Task: estimate the DFT-r2SCAN result for an O atom (neighbours Ga at 1.94 Å (which has 4 O), Zn at 2.00 Å (4 O), In at 2.17 Å (5 O), In at 2.25 Å (5 O); 1.8 Å from the defect) at an O vacancy (charge +2; the missing O was bonded to 2 In and 1 Ga; nearest metals Ga at 1.7 Å, In at 2.5 Å, In at 2.7 Å, Zn at 3.1 Å and In at 3.4 Å) in amorphous InGaZnO4 of low density (4.75 g/cm³) (remark: such values missed their lab check; a learned potential made the glass).
Answer: quadrupole coupling C_Q of ¹⁷O -2.26 MHz and field-gradient asymmetry η 0.25